Computed values

Compound & Case & Functional & Remark & Result \\
\hline
ferroelectric Pca2_1 ZrO₂(001) film sandwiched between W(110) electrodes under short-circuit conditions & 8 cation planes thick, bcc W strained to fit the film, abrupt single-domain model, polarization counted from cubic fluorite, with 1/2 O removed and 1/2 N added for each outermost cation at its top interface, polarized away from the top interface & LDA on r2SCAN+rVV10 geometries & not checked against measurements; includes any change in the interface's reconstruction & energy change from the stoichiometric interface (relative to O2 and N2 at 0 K, uncorrected) 1.92 eV per O replaced \\
ferroelectric Pca2_1 Hf₀.₅Zr₀.₅O₂(001) film sandwiched between Ta-terminated TaN(111) electrodes under short-circuit conditions & 8 cation planes thick, ordered alloy, rock-salt TaN strained to fit the film, abrupt single-domain model, polarization counted from cubic fluorite, with 1/2 O removed and 1/2 F added for each outermost cation at its top interface, polarized away from the top interface & PBEsol with a finer k-mesh on r2SCAN+rVV10 geometries & not checked against measurements; an electrode reconstructed in the reference capacitor; includes any change in the interface's reconstruction & energy change from the stoichiometric interface (relative to O2 and F2 at 0 K, uncorrected) 0.79 eV per O replaced \\